Calculated properties

According to ωB97M-V/SMD//B3LYP-D4, Si–O bond cleavage in SiF3-OSi(OH)3 (a cluster model of SiO2) by HF in aqueous solution (no added explicit water, 1 mol L⁻¹ etchant, associative reaction path) (remark: this method missed its lab check) has a reactant complex (RC) electronic energy relative to infinitely separated reactants of -27.8 kJ/mol, a TS1 electronic energy relative to infinitely separated reactants (Si-F bond forming, H transferring) of 71.8 kJ/mol, an Eel(adduct intermediate) − Eel(separated reactants) of -26.4 kJ/mol and a product complex (PC) electronic energy relative to infinitely separated reactants of -22.4 kJ/mol.

At the ωB97M-V/SMD//B3LYP-D4 level, Zn(OH)(H2O)2–TeH + H2O (aqueous Zn–Te cleavage, ZnTe cluster model) (model with 3 extra explicit waters, bond hydrolysis in pure water) (remark: this method missed its lab check; includes the metal's uptake of water; the metal may hold too few waters) shows a reactant complex (RC) electronic energy relative to infinitely separated reactants of -71.1 kJ/mol and a product complex (PC) electronic energy relative to infinitely separated reactants of -22.8 kJ/mol.

At the ωB97M-V/SMD//B3LYP-D4 level, the scission of the Si-N bond of SiF3-N(SiH3)2 (a Si3N4 model cluster) by OH⁻ in aqueous solution (1 M etchant, 6 more waters treated explicitly, associative channel) (remark: this method missed its lab check) shows a reactant complex (RC) electronic energy relative to infinitely separated reactants of -31.2 kJ/mol, an electronic energy of formation of the first intermediate (adduct) from the isolated reactants of -158.9 kJ/mol, an electronic energy of TS2 (Si–O bond formation) relative to separated reactants of -114.6 kJ/mol, a ΔE_elec of INT2 (adduct) vs. separated reactants of -120.4 kJ/mol, an electronic energy of the third transition state (3 hydrogen transfers) with respect to the isolated reactants of -76.9 kJ/mol and a third-intermediate (adduct) electronic energy relative to the reactants at infinite separation of -147.8 kJ/mol.

At the ωB97M-V/SMD//B3LYP-D4 level, silicon oxidation by aqueous H2O2 in the cluster approximation (Si-Si bond of SiH2(SiH3)-SiH3) (2 additional explicit water molecules, 1 M etchant, stepwise oxidation) (remark: this method missed its lab check) shows a reactant complex (RC) electronic energy relative to infinitely separated reactants of -17.9 kJ/mol, a ΔE_elec of TS1 (Si-O formation) vs. separated reactants of 73.4 kJ/mol, a bond-intact intermediate electronic energy relative to separated reactants of 67.3 kJ/mol, an electronic energy of the second transition state relative to the separated reactants (Si-O forms, Si-Si breaks and O-O breaks) of 73.8 kJ/mol and a product complex (PC) electronic energy relative to infinitely separated reactants of -515.5 kJ/mol.